Computed values

Within DFT (r2SCAN), I bound to the Al vacancy in RuAl [Pm-3m] (remark: not checked against measurements; the lowest interstitial has a host atom off its site, which may take a high barrier to reach; the small cell strains the interstitial, raising its energy; the lone vacancy reconstructs, with one Ru atom moved from its own site to a site of Al) is found to have a log10 of the vacancies per host atom needed to trap half of the I (100 °C) of -116.2, a log10 of the vacancies per host atom needed to trap half of the I (400 °C) of -63.5 and a log10 of the vacancies per host atom needed to trap half of the I (800 °C) of -39.0.